Calculated properties

| Crystal | Space group | Case | Theory | Remark | Result |
|---|---|---|---|---|---|
| wurtzite GaN | - | cadmium atom occupying a gallium lattice site paired with a lithium atom occupying a gallium lattice site | r2SCAN | - | lowest energy found at a separation of 4.5 Å relative to the nearest-neighbor pair (charge state -3) -0.38 eV |
| monoclinic ZrO2 | P21/c | Ca on Zr's site next to a vacancy of O | PBE0 | - | trap level E_t − E_v (0/-1) 4.62 eV; trap level E_t − E_v (-1/-2) 5.23 eV |
| HfO2 | P21/c | B migration by the interstitial mechanism, monoclinic, charge +3 | r2SCAN | - | migration barrier along [0 0 1] 0.58 eV; diffusion barrier in the (1 0 0) plane (upper limit) 1.10 eV; upper-bound estimate of the three-dimensional migration energy barrier 3.37 eV |
| diamond-cubic Ge | - | substitutional phosphorus paired with substitutional silicon | r2SCAN | - | lowest energy found at a separation of 4.01 Å relative to the nearest-neighbor pair (charge state +1) 0.02 eV; lowest energy found at a separation of 4.71 Å relative to the nearest-neighbor pair (charge state +1) 0.00 eV; lowest energy found at a separation of 5.68 Å relative to the nearest-neighbor pair (charge state +1) 0.01 eV |
| tetragonal RbKFe2P2 | P4mm | - | r2SCAN+rVV10 | - | stacking period per layer in the parent crystal 11.01 Å; shortest interatomic distance between layers 5.40 Å |
| monoclinic Zr3C2O(10-1) | C2/m | outermost layer Zr3C2O, subsurface Zr3C2O | r2SCAN | - | azimuthally averaged tensile surface stress 2.7 N/m |
| tetragonal CuHg2GaTe4 | I-42m | neutral tellurium-site vacancy, Te-rich | r2SCAN+rVV10 | ends as Hg on Te's site beside a vacancy of Hg | E_f 1.72 eV |
| tetragonal Rb3PdH5 | P4/mbm | copper at an interstitial site | r2SCAN with HSE06 band edges | - | trap level E_t − E_v (+3/+2) 0.31 eV; trap depth E_c − E_t (+3/+2) 3.49 eV; trap level E_t − E_v (+2/+1) 0.51 eV; trap depth E_c − E_t (+2/+1) 3.30 eV; trap level E_t − E_v (+1/0) 2.79 eV; trap depth E_c − E_t (+1/0) 1.01 eV |